Simulation summary

* Sn5Ge4Pb3 in Cm: DFT-LDA density of states within about 0.4 eV of the Fermi level 0.150 states/eV per atom
* TiNbO4 in Cmmm: r2SCAN meta-GGA density of states within about 0.4 eV of the Fermi level 0.526 states/eV per atom, highest zone-centre vibration of the computed cell 660.2 cm⁻¹
* SnTe in P6_3/mmc: r2SCAN meta-GGA density of states within about 0.4 eV of the Fermi level 0.199 states/eV per atom, highest zone-centre vibration of the computed cell 133.9 cm⁻¹
* HfZrV10 in C2/m, -1.6% biaxial strain in the (001) plane: r²SCAN+SOC density of states within about 0.4 eV of the Fermi level 1.561 states/eV per atom
* In3Al2GaSb6 in C2/m: DFT (PBEsol) density of states within about 0.4 eV of the Fermi level 0.526 states/eV per atom, shear modulus (Hill average) 20.76 GPa, Young's modulus (Hill average) 55.87 GPa, Poisson's ratio (Hill average) 0.345, longitudinal speed of sound in a polycrystal 3.658 km/s, transverse speed of sound in a polycrystal 1.778 km/s
* RuPt2 in Cmcm: LDA+SOC density of states within about 0.4 eV of the Fermi level 1.416 states/eV per atom
* Sn5Se7 in C2/m: DFT-LDA density of states within about 0.4 eV of the Fermi level 0.320 states/eV per atom
* Ca2Pt5AuAl4 in Cmmm, uniaxial [001] strain of +1.5%: r2SCAN meta-GGA (remark: doubtful) density of states within about 0.4 eV of the Fermi level 0.296 states/eV per atom, energy relative to the unstrained cell 2.943 meV/atom
* ZrAu2Al in Immm: AM05 density of states within about 0.4 eV of the Fermi level 0.355 states/eV per atom
* B5AlP4As2 in P3m1: SCAN density of states within about 0.4 eV of the Fermi level 0.055 states/eV per atom
* ordered ScNbSn0.25Ge0.75 in I4mm: r2SCAN meta-GGA density of states within about 0.4 eV of the Fermi level 0.728 states/eV per atom, highest zone-centre vibration of the computed cell 263.1 cm⁻¹
* PtZn5 in P2/m: rev-vdW-DF2 density of states within about 0.4 eV of the Fermi level 0.254 states/eV per atom
* Ga3AlNSb3 in Pm: r2SCAN meta-GGA density of states within about 0.4 eV of the Fermi level 0.140 states/eV per atom, highest zone-centre vibration of the computed cell 517.9 cm⁻¹
* Mn2OsC6As6 in P-31m: mBEEF density of states within about 0.4 eV of the Fermi level 0.143 states/eV per atom, spin polarisation near the Fermi level 87.93 %, largest spin moment on one atom 4.263 μB
* SrCu3O4 in Cmmm: DFT (PBEsol) density of states within about 0.4 eV of the Fermi level 0.335 states/eV per atom, spin polarisation near the Fermi level 4.60 %, largest spin moment on one atom 0.171 μB
* Zr2CN in P4mm: r2SCAN meta-GGA density of states within about 0.4 eV of the Fermi level 0.243 states/eV per atom
* Sr2ZnCuO4 in Amm2: BEEF-vdW density of states within about 0.4 eV of the Fermi level 0.446 states/eV per atom, spin polarisation near the Fermi level -45.20 %, largest spin moment on one atom 0.500 μB, energy of mixing from SrZnO2 and SrCuO2 in the Cmcm structure 21.86 meV/atom
* InBi in P4/nmm: HSE06 hybrid DFT density of states within about 0.4 eV of the Fermi level 0.205 states/eV per atom
* La3N2S in C2/m: vdW-DF3-opt1 density of states within about 0.4 eV of the Fermi level 0.242 states/eV per atom
* Ba2IrNiO6 in Fm-3m: rev-vdW-DF2+SOC density of states within about 0.4 eV of the Fermi level 0.487 states/eV per atom, largest spin moment on one atom 1.592 μB, largest orbital moment on one atom, in size 0.108 μB
* ordered Ta0.5Nb1.5Se in P4mm: DFT-LDA density of states within about 0.4 eV of the Fermi level 0.605 states/eV per atom
* Pd3NiZn2 in P4/mmm: PBEsol+SOC density of states within about 0.4 eV of the Fermi level 0.758 states/eV per atom, largest spin moment on one atom 0.569 μB, largest orbital moment on one atom, in size 0.092 μB
* YWO4 in C2/c: DFT-LDA density of states within about 0.4 eV of the Fermi level 0.476 states/eV per atom
* hexagonal TiB2: DFT (PBEsol) density of states within about 0.4 eV of the Fermi level 0.138 states/eV per atom, Drude plasma energy (mean over directions) 3.587 eV, Drude plasma energy (in the basal plane) 3.694 eV, resistivity times mean free path, ρλ (mean over directions) 22.95 10⁻¹⁶ Ω m², resistivity times mean free path, ρλ (in the basal plane) 21.08 10⁻¹⁶ Ω m², resistivity times mean free path, ρλ (along c) 27.88 10⁻¹⁶ Ω m²
* YLuAl2 in P4/mmm: DFT-LDA density of states within about 0.4 eV of the Fermi level 0.417 states/eV per atom, energy of mixing from YAl and LuAl in the Pm-3m structure 7.823 meV/atom
* Ba3MgAg2 in P4/mmm: AM05 density of states within about 0.4 eV of the Fermi level 0.924 states/eV per atom
* Nb11Fe in Immm: DFT (PBEsol) density of states within about 0.4 eV of the Fermi level 1.129 states/eV per atom, shear modulus (Hill average) 36.13 GPa, Young's modulus (Hill average) 101.9 GPa, Poisson's ratio (Hill average) 0.410, longitudinal speed of sound in a polycrystal 5.175 km/s, transverse speed of sound in a polycrystal 2.020 km/s
* Al5InAs6 in P-31m: SCAN density of states within about 0.4 eV of the Fermi level 0.290 states/eV per atom
* W8AlC3 in P422: r2SCAN meta-GGA density of states within about 0.4 eV of the Fermi level 0.482 states/eV per atom, highest zone-centre vibration of the computed cell 674.9 cm⁻¹
* Ca4NiPt3Ga2 in Cm: DFT (PBEsol) density of states within about 0.4 eV of the Fermi level 0.474 states/eV per atom, shear modulus (Hill average) 36.34 GPa, Young's modulus (Hill average) 95.21 GPa, highest zone-centre vibration of the computed cell 242.5 cm⁻¹, energy of mixing from Ca2Ni2Ga and Ca2Pt2Ga in the Immm structure -5.678 meV/atom, Poisson's ratio (Hill average) 0.310
* Ag5In in P2/m: HSE06 hybrid DFT (remark: doubtful) density of states within about 0.4 eV of the Fermi level 0.264 states/eV per atom
* Nb4ZrS9Te in P3m1: HSE03 density of states within about 0.4 eV of the Fermi level 0.455 states/eV per atom